Crystal; Space group; Theory; Remark; Energy of formation [eV per atom]; experiment
TaPO; P21/c, No. 14; r2SCAN meta-GGA; -; -1.53; -
HfZr2TiO8; Amm2, No. 38; DFT-LDA; doubtful: it includes the strain energy of another functional's geometry; -3.74; -
NaPb2Se6I; Fm-3m, No. 225; DFT (PBE); -; 0.26; -
ordered Hf1.5Zr1.5C2; P3m1, No. 156; MACE-MPA-0 (machine-learned potential); -; -0.73; -
ordered Hf0.75Ti0.25S2; I-42m, No. 121; DFT-LDA; doubtful: it includes the strain energy of another functional's geometry; -1.42; -
Zr4ZnPbC2; P-6m2; DFT (PBE); -; -0.67; -
SnPbSSe; P3m1, No. 156; rev-vdW-DF2; -; -0.41; -
SrCd2S3; Cmmm, No. 65; DFT (PBEsol); -; -0.84; -
GaAl2BAs4; Cm; SCAN; doubtful: it includes the strain energy of another functional's geometry; -0.11; -
ordered TiSi0.75Ge0.25; P2/m, No. 10; r2SCAN meta-GGA; doubtful: it includes the strain energy of another functional's geometry; -0.50; -
InGa3Al2N6; Cm, No. 8; WC; doubtful: it includes the strain energy of another functional's geometry; -0.92; -
NaLiAu2Se2; P4mm; PET-OMat-S (machine-learned potential); -; -0.46; -
Pb2TiHfO6; Amm2, No. 38; revPBE; doubtful: it includes the strain energy of another functional's geometry; -2.32; -
ordered In0.4Al0.6As; C2, No. 5; r2SCAN meta-GGA; doubtful: it includes the strain energy of another functional's geometry; -0.53; -
Mn2Co3Ni3; P4mm; DFT (PBE); -; 0.00; -
HgP4; P41212, No. 92; DFT-LDA; doubtful: it includes the strain energy of another functional's geometry; 0.05; -
B3N2As; Imm2; SCAN; doubtful: it includes the strain energy of another functional's geometry; -0.31; -
AlP; P-6m2, No. 187; PET-OMat-S (machine-learned potential); -; -0.13; AlP (F-43m): formation enthalpy = -39.3 kcal/mol (298 K)
Hf5SnN6; C2/m, No. 12; DFT-LDA; doubtful: it includes the strain energy of another functional's geometry; -1.84; -
wurtzite InSb; -; PBE+D3(BJ); -; -0.03; InSb (F-43m): formation enthalpy = -30.5 kJ/mol (298.15 K)
Sc2AlY3N6; P2/m, No. 10; r2SCAN meta-GGA; -; -1.84; -
ordered Ta0.5Nb0.5Sb; Imm2, No. 44; DFT-LDA; -; -0.12; -
ordered ZnS0.5Se0.5; P3m1, No. 156; PET-OMAD-S (machine-learned potential); -; -0.74; -
ordered Sc0.8Ga0.2N; R-3m, No. 166; DFT-LDA; -; -1.92; -